Calculations on PaNSe (#166) with HSE06 hybrid DFT yield a calculated band gap of 2.21 eV.